{"compound": "BeHgMg2Se4", "space_group": "R3m, rhombohedral", "method": "GW (G0W0 from r2SCAN)", "calculated VBM–CBM gap [eV]": 1.86}
{"compound": "α′-Ag3In", "system": "-1% uniaxial strain along [111]", "method": "HISS", "calculated VBM–CBM gap [eV]": 0.00}
{"compound": "Al3AsP2", "space_group": "P3m1, trigonal", "method": "r²SCAN", "calculated VBM–CBM gap [eV]": 1.69}
{"compound": "beta1-AlCu3", "system": "+2% biaxial strain in the (111) plane, other dimensions held", "method": "LDA", "calculated VBM–CBM gap [eV]": 0.00}
{"compound": "Cd2HgSTe2", "space_group": "Imm2, orthorhombic", "method": "HSE06", "calculated VBM–CBM gap [eV]": 0.89}
{"compound": "Ti4PtZn", "space_group": "Cmmm", "system": "on the lattice of Hf4PtZn", "method": "PBEsol+DMFT", "calculated VBM–CBM gap [eV]": 0.00}
{"compound": "CaO4Ru", "space_group": "I4_1/a, tetragonal", "method": "HSE06", "calculated VBM–CBM gap [eV]": 2.04}
{"compound": "ordered Ga2Te0.5S1.5Se", "space_group": "Cm, monoclinic", "method": "r²SCAN", "calculated VBM–CBM gap [eV]": 2.17}
{"compound": "AlInMgSe4", "space_group": "I-4, tetragonal", "system": "+1.5% biaxial strain in the (110) plane", "method": "AM05", "calculated VBM–CBM gap [eV]": 1.76}
{"compound": "BaMg2S3", "space_group": "Immm", "method": "DD-RSH-CAM", "calculated VBM–CBM gap [eV]": 3.46}
{"compound": "Ti6O", "space_group": "P-31m", "system": "-1% uniaxial strain along [11-20]", "method": "PBEsol+DMFT", "calculated VBM–CBM gap [eV]": 0.00}
{"compound": "Cu8Rh", "space_group": "I4/mmm, tetragonal", "method": "GGA-PBEsol", "calculated VBM–CBM gap [eV]": 0.00}
{"compound": "BrHSTl2", "space_group": "P2_1/m, monoclinic", "method": "HSE06", "calculated VBM–CBM gap [eV]": 2.46}
{"compound": "ordered SnMoS0.5Se3.5", "space_group": "P3m1, trigonal", "method": "HSE06", "calculated VBM–CBM gap [eV]": 0.00}
{"compound": "Ru2V", "space_group": "Immm, orthorhombic", "method": "WC", "calculated VBM–CBM gap [eV]": 0.00}
{"compound": "ordered GeS0.4Se0.4Te0.2", "space_group": "R3m, rhombohedral", "method": "M06-SX", "calculated VBM–CBM gap [eV]": 0.61}
{"compound": "ferroelectric LiO3Ta", "method": "evGW0@r2SCAN", "calculated VBM–CBM gap [eV]": 5.92, "experiment": "band gap 4.7 eV"}
{"compound": "Ag2Rb2Se4Ti", "space_group": "C222, orthorhombic", "method": "PBEsol+DMFT", "calculated VBM–CBM gap [eV]": 1.43}
{"compound": "double perovskite CoFeLa2O6", "space_group": "R-3, rhombohedral", "method": "HISS", "calculated VBM–CBM gap [eV]": 3.98}
{"compound": "AgBaNaS2SnTe2", "space_group": "C2, monoclinic", "method": "LDA", "calculated VBM–CBM gap [eV]": 1.15}
{"compound": "Al6Co3NiTi2", "space_group": "I4mm, tetragonal", "system": "at 6 GPa", "method": "HISS", "calculated VBM–CBM gap [eV]": 0.00}
{"compound": "Cr2FeS4", "space_group": "C2/m, monoclinic", "system": "-1.6% biaxial strain in the (001) plane", "method": "HSE06", "calculated VBM–CBM gap [eV]": 0.00}
{"compound": "Ag2KPSe4", "space_group": "I-42m, tetragonal", "system": "on the lattice of KAg2PS4", "method": "GGA-PBEsol", "calculated VBM–CBM gap [eV]": 0.76}
{"compound": "Br6CsHgY", "space_group": "P312, trigonal", "method": "GW (G0W0 from PBE)", "calculated VBM–CBM gap [eV]": 3.97}
{"compound": "anti-CdCl2-type CY2", "system": "+0.8% biaxial strain in the (0001) plane", "method": "GGA-PBEsol", "calculated VBM–CBM gap [eV]": 0.00, "experiment": "unstrained CY2 (R-3m): band gap 0 eV (metallic, no gap)"}
{"compound": "ordered BaHf0.5Ti0.5RhAs2", "space_group": "C222, orthorhombic", "method": "HISS+SOC", "calculated VBM–CBM gap [eV]": 0.00}
{"compound": "ordered Hg0.75Zn0.25Se0.25Te0.75", "space_group": "R3m, rhombohedral", "method": "r²SCAN", "calculated VBM–CBM gap [eV]": 0.00}
{"compound": "Cu2AlBSe4", "space_group": "I-4", "system": "+3% uniaxial strain along [001], other dimensions held", "method": "HSEsol", "calculated VBM–CBM gap [eV]": 2.54}
{"compound": "ordered Mg0.4Hg0.2Zn0.4Se", "space_group": "R3m, rhombohedral", "system": "+3% uniaxial strain along [11-20], other dimensions held", "method": "LDA", "calculated VBM–CBM gap [eV]": 0.29}
{"compound": "Ag2Nb", "space_group": "P6/mmm, hexagonal", "method": "vdW-DF", "calculated VBM–CBM gap [eV]": 0.00}
{"compound": "Ba4SnSiSe8", "space_group": "Pm", "system": "on the lattice of Ba4SnSiS8", "method": "r2SCAN+rVV10", "calculated VBM–CBM gap [eV]": 1.71}
{"compound": "RbBa2TaO5", "space_group": "Immm", "system": "on the lattice of RbSr2TaO5", "method": "HSE06", "calculated VBM–CBM gap [eV]": 4.97}